Computed values

r2SCAN predicts that CuPt6Mo (space group P4/mmm) has a DOS at EF of 0.63 per eV per atom.